Simulation summary

WVO5 (space group I4mm, No. 107), fixed SnWO5 cell by r2SCAN+rVV10 → DOS near E_F (about ±0.2 eV) 0.323 states/eV per atom, spin polarization P close to the Fermi level 99.92 %, maximum local spin moment 1.033 Bohr magnetons
La2GeSiO7 (space group Cm, No. 8) by DFT-PBE → electron effective mass m* 0.56 m0
In2Sc5YN8 (space group R3m, No. 160) by DFT-PBE → ΔE_f -1.28 eV per atom
ordered InSe0.75S0.25 (space group P3m1, No. 156), ε_biax = -1.5% in the (0001) plane by PET-MAD-S 1.6+D3(BJ) (machine-learned potential) → strain energy 3.729 meV atom⁻¹, mean biaxial stress (tension positive) -1.437 GPa